Q: What does BLYP give for Fe2MnGa (space group Fm-3m, cubic)?
A: The mean atomic volume is 12.0 Å³/atom.